DFT results

When substitutional Zn on an Hf site near the amorphous HfO₂/amorphous InGaZnO₄ interface (a-HfO₂ side, 1.3 Å from interface 2, site with 6 O nearest neighbors) is calculated with TASK (remark: one site in one model; a metastable level in HSE06; the glass itself may hold the carrier; the same calculation in HSE06 missed its lab check), the Et − Ev (-1/-2), a-InGaZnO₄ is 0.94 eV. We ran r2SCAN meta-GGA on defect complex of an oxygen vacancy and an added sulfur atom near the a-SiO₂/a-InGaZnO₄ heterointerface (depth in a-InGaZnO₄ = 6.4 Å, relative to interface 1) (remark: one site in one model; a metastable level in HSE06; the glass itself may hold the carrier; includes a wider rearrangement of the stack; an unsure charge correction; the same calculation in HSE06 missed its lab check) and found that its Et − Ev (+3/+2), a-InGaZnO₄ is 0.23 eV. When substitutional Al on an Ga site near the amorphous Al₂O₃/amorphous InGaZnO₄ interface (a-InGaZnO₄ side, 2.2 Å from interface 1, site with 5 O nearest neighbors) is calculated with HSE06 hybrid DFT (remark: one site in one model; includes a wider rearrangement of the stack; involves a charge at which the stack's own anions bond to each other; this method missed its lab check), the Et − Ev (+2/0), a-InGaZnO₄ is 1.39 eV, the Ec − E(+2/0), amorphous InGaZnO₄ is 1.24 eV, the Et − Ev (+2/0), a-Al₂O₃ is 0.98 eV and the Ec − E(+2/0), amorphous Al₂O₃ is 4.46 eV.